Computed values

WS2 (P63/mmc), on the lattice of WSe2 / B3LYP / calculated E_gap 1.56 eV [measured: unstrained WS2 (P63/mmc): band gap 1.4 eV (bulk, indirect)]
BaSrNb2O6 (P4/mmm), -2.25% biaxial strain in the (001) plane / GGA-PBE (remark: doubtful: it includes the strain energy of another functional's geometry) / ΔE vs. the undeformed cell 39.77 meV per atom
cubic Ag4Br3Cl (Pm-3m, #221) / revPBE / calculated direct band gap 2.715 eV
MnNi2Si (Fm-3m) / r²SCAN / magnetic moment 1.06 Bohr magnetons per atom
hexagonal SiC (P-6m2, #187), (0001) plane strained biaxially by +3.6%, remaining dimensions unchanged / GFN1-xTB (tight binding) / me* 0.37 m_e [measured: unstrained SiC (phase not stated): electron mass 0.6 m_e (mean value)]
HfTiO4 (P21/c) / r²SCAN (remark: without LO-TO splitting) / highest Γ-point phonon frequency 808 cm-1
In4PAs2Sb (Pmm2) / LDA / lowest optical phonon frequency at Γ (imaginary shown as negative) 40.91 cm-1
CuPt-ordered InGaAs2 (R3m, #160) / PBE0 / calculated direct band gap 1.094 eV [measured: Ga0.5In0.5As (alloy, F-43m): band gap 0.81 eV]
monoclinic Sn2Cd2SeTe3 (Pm, #6), constrained to the Sn2Ge2SeTe3 lattice / rev-vdW-DF2 / electronic density of states near the Fermi level (within about 0.2 eV) 0.226 states/eV per atom
orthorhombic RhCu2Al3 (Fmm2, #42), P = 10 GPa / r²SCAN / first-shell Cu bond distance (max.) 2.679 angstrom / (V − V0)/V0 -6.454 %
face-centered cubic Mo / LDA / electronic density of states near the Fermi level (within about 0.2 eV) 1.203 states/eV per atom / average vF 5.740 10⁵ m/s
monoclinic PtPdSi2 (Pm, #6) / r²SCAN / calculated E_gap 0.00 eV